Computed values

Formula  Space group  Functional  D(E) averaged from about 0.4 eV below to about 0.4 eV above EF [states/eV per atom]
ThB₁₂  No. 225  r²SCAN  0.123